r2SCAN+rVV10 predicts that rhombohedral Bi<sub>8</sub>Se<sub>9</sub> in R-3m, no. 166 (T = 300 K) has a median free path (heat carriers) of 19 nm, a median speed (heat carriers) of 1.3 km/s and a median lifetime (heat carriers) of 15 ps.
DFT (r2SCAN) gives SrWON2 in Pca21 (at 600 K) a median free path (heat carriers) of 6.5 nm, a median speed (heat carriers) of 2.8 km/s and a median lifetime (heat carriers) of 2.8 ps.
r2SCAN+U predicts that triclinic B<sub>2</sub>FeGeO<sub>6</sub> in P-1, no. 2 (T = 300 K) has a median free path (heat carriers) of 42 nm, a median speed (heat carriers) of 4.4 km/s and a median lifetime (heat carriers) of 9.0 ps.
r2SCAN+rVV10 predicts that orthorhombic EuRbS<sub>4</sub>Si in P2<sub>1</sub>2<sub>1</sub>2<sub>1</sub>, no. 19 (T = 600 K) has a median free path (heat carriers) of 9.3 nm, a median speed (heat carriers) of 1.8 km/s and a median lifetime (heat carriers) of 4.4 ps.
r2SCAN+rVV10 gives orthorhombic O<sub>7</sub>SeTe<sub>2</sub> in Pmn2<sub>1</sub>, no. 31 (T = 300 K) a median free path (heat carriers) of 14 nm, a median speed (heat carriers) of 1.8 km/s and a median lifetime (heat carriers) of 7.6 ps.
DFT (r2SCAN) gives Sr2CaO3 in P-3m1 (at 300 K) a median free path (heat carriers) of 40 nm, a median speed (heat carriers) of 3.3 km/s and a median lifetime (heat carriers) of 11 ps.
r2SCAN+rVV10 gives tetragonal ClNdTe in P4/nmm, no. 129 (T = 600 K) a median free path (heat carriers) of 5.9 nm, a median speed (heat carriers) of 2.3 km/s and a median lifetime (heat carriers) of 3.1 ps.
DFT (r2SCAN) gives orthorhombic Ba<sub>2</sub>Cu<sub>6</sub>O<sub>13</sub>Sr<sub>2</sub>Y<sub>2</sub> in Fmm2, no. 42 (T = 300 K) a median free path (heat carriers) of 5.3 nm, a median speed (heat carriers) of 2.4 km/s and a median lifetime (heat carriers) of 3.0 ps.